## amorphous SiO2 with 4.1 OH/nm², bis(ethylcyclopentadienyl)ruthenium adsorbed on a full inhibitor layer of (3-aminopropyl)triethoxysilane (bound by APTES + H* → SiC7H18NO2* + C2H6O; 1.4 per nm²), A = 1.45 nm² per cell
transition-state theory on HSE06-D3(BJ)//r2SCAN+rVV10 results
remark: not checked against measurements; one patch of a glass that a learned potential made; the slab has a lower form; with estimated vibrations
Arrhenius activation energy of molecular desorption (250 °C): 0.78 eV
log10 of the rate constant of molecular desorption in s⁻¹ (150 °C): 8.9
log10 of the rate constant of molecular desorption in s⁻¹ (250 °C): 10.7
log10 of the rate constant of molecular desorption in s⁻¹ (350 °C): 11.9